| Compound | Space group | Case | Theory | Remark | Result | experiment |
|---|---|---|---|---|---|---|
| SnTl2S3 | C2/m, No. 12 | on the r2SCAN+rVV10 structure | DD-RSH-CAM with spin-orbit coupling | - | theoretical minimum direct band gap 1.62 eV | band gap = 1.44 eV (monoclinic) |
| K2Mn(SO4)2·2H2O | P-1, No. 2 | - | DFT (PBEsol) | in its own antiferromagnetic order | magnetization M 0.00 μ_B/atom | - |